DFT results

Formula & Space group & Case & Functional & Remark & Result & experimental value \\
\hline
W2Mo3Se10 & Cm & sheet, 2 layers & rVV10 & doubtful & conduction-band effective mass 1.58 m₀ & - \\
delafossite PdCoO2 & R-3m & Rh substituting for Pd, 25% Rh & DFT-LDA & - & density of electronic states g(E) within roughly 0.4 eV on either side of the Fermi level 0.561 states/eV per atom & - \\
Ti4Ag3Co & #21 & - & EAM (force field) & - & bulk modulus B_0 120 GPa & - \\
NiV12Si3 & #47 & neutral silicon on the vanadium site (Si(V)) (site 1 of 5), simulation box of 32 atoms & DFT (PBEsol) & - & density of electronic states g(E) within roughly 0.4 eV on either side of the Fermi level 1.046 states/eV per atom & - \\
ZrPtPd4 & F-43m & - & DFT-LDA & - & formation energy -0.44 eV/atom & - \\
(100)-oriented Cu4Pt5 surface & #139 & 16.1 Å thick layer & MACE-MPA-0 (machine-learned potential) & - & specific surface energy 1.64 J/m² & - \\
(100)-oriented AlRh2Mg2 surface & #127 & 12.6 Å thick layer & HSE06 hybrid DFT & - & work function Φ 3.45 eV & - \\
Ag2Zn8Ga & C2/m & (100) surface, 6.7 Å film & DFT (PBEsol) & - & work function Φ 4.46 eV & - \\
Bi2Sb4S4Te5 & Cm & sheet, 2 layers & r²SCAN+D3(BJ) & - & conduction-band effective mass 0.14 m₀ & - \\
(110)-oriented AgPd2Sb surface & #225 & 6.8 Å thick layer & r2SCAN meta-GGA & - & work function Φ 4.67 eV & - \\
(110)-oriented IrYGe surface & #62 & 7.2 Å thick layer & DFT (PBEsol) & - & specific surface energy 1.95 J/m² & - \\
(0001)-oriented Rh4FeSi2 surface & #166 & 6.6 Å thick layer & r2SCAN meta-GGA & - & density of electronic states g(E) within roughly 0.2 eV on either side of the Fermi level 0.604 states/eV per atom; spin polarization around the Fermi energy -51.47 %; maximum local spin moment 3.330 μB & - \\
In2GaPAs2 & P1 & - & TASK & - & computed max. energy gap near E_F 1.134 eV; computed E_gap (HOMO-LUMO) 1.134 eV & - \\
Sn3Si4Ge7 & Imm2 & neutral Si-on-Sn antisite (site 1 of 3), 28-atom cell, from the pure elements & r2SCAN meta-GGA & - & ΔE_f -0.12 eV & - \\
rutile germanium(IV) oxide & - & copper-on-germanium substitution (Cu(Ge)), 1/8 substitution & HSE06 hybrid DFT & doubtful: the run may have ended in a false, metastable or unconverged electronic or spin state & computed max. energy gap near E_F 2.634 eV; computed E_gap (HOMO-LUMO) 0.000 eV; net spin magnetization integrated over the cell 0.000 μB; maximum local spin moment 0.003 μB & undoped GeO2 (rutile, P42/mnm): band gap 4.68 eV \\
NiMn5 & #189 & - & MEAM (force field) & - & bulk modulus B_0 141 GPa & - \\